tetragonal ZrTiGe2O8 (I-4, No. 82); rSCAN (remark: doubtful: it includes the strain energy of another functional's geometry); energy of mixing from ZrGeO4 and TiGeO4 in the I41/a structure: 16.23 meV/atom